Simulation summary

trigonal Ba₃Fe₂NbO₉ (barium iron niobium oxide) in P3̄m1, at 300 K | r²SCAN+U | frequency below which heat is carried in 100 nm grains (50%): 89 cm-1 | frequency below which heat is carried in 100 nm grains (90%): 294 cm-1
rhombohedral CuGaSeTe in R3m, at 300 K | r²SCAN+rVV10 | frequency below which heat is carried in 100 nm grains (50%): 53 cm-1 | frequency below which heat is carried in 100 nm grains (90%): 94 cm-1